Computed values

compound & symmetry & theory & remark & optical absorption edge at 1 μm⁻¹ (direct transitions only) [eV] & calculated energy difference ΔE (absorption onset minus band gap) [eV] & optical absorption edge at 10 μm⁻¹ (direct transitions only) [eV] & α$_{dir}$(589 nm) [per μm] & theoretical maximum power conversion efficiency of a 0.5 μm thick solar cell from direct absorption [%] \\
\hline
CaP$_{2}$S$_{6}$ & C2/c & r²SCAN shifted to the HSE06 gap & - & 3.28 & 0.17 & 3.72 & 0.00 & 2.5 \\
LaNb(PO$_{4}$)$_{2}$(SO$_{4}$) & Cc & r²SCAN shifted to the HSE06 gap & - & 4.26 & 0.24 & 4.45 & 0.00 & 0.0 \\
PrIn2Cl5 & Pnma & r²SCAN+rVV10 shifted to the HSE06 gap & 4f levels left out & 3.54 & 0.37 & 3.91 & 0.00 & 1.1 \\
Cu2BeBr4 & I-42m & r²SCAN shifted to the HSE06 gap & - & 3.68 & 0.06 & 5.06 & 0.00 & 0.6 \\
Ag$_{2}$MgSiS$_{4}$ & I$\bar{4}$ & r²SCAN shifted to the HSE06 gap & - & 3.31 & 0.38 & 4.16 & 0.00 & 2.1 \\
KSbTeO$_{6}$ & P312 & r²SCAN shifted to the HSE06 gap & - & 5.25 & 0.64 & 5.48 & 0.00 & 0.0 \\
PbH$_{3}$SBr$_{3}$ & Cm & r²SCAN shifted to the HSE06 gap+SOC & - & 2.97 & 0.22 & 3.24 & 0.00 & 4.5 \\
NaTlAl2Cl8 & R-3 & r²SCAN+rVV10 shifted to the HSE06 gap & - & 6.64 & 0.01 & 6.64 & 0.00 & 0.0 \\
RbLu(SeO$_{4}$)$_{2}$ & C2/m & r²SCAN shifted to the HSE06 gap & - & 6.63 & 0.59 & 6.97 & 0.00 & 0.0 \\
FrGeF$_{5}$ & Imma & r²SCAN shifted to the HSE06 gap+SOC & - & 7.95 & 0.21 & 8.53 & 0.00 & 0.0 \\
CeSbO$_{4}$Cl & C2/m & r²SCAN shifted to the HSE06 gap & - & 2.90 & 0.02 & 2.98 & 0.00 & 5.8 \\
La$_{2}$SiO$_{5}$ & C2/c & r²SCAN shifted to the HSE06 gap & - & 6.15 & 0.58 & 6.64 & 0.00 & 0.0 \\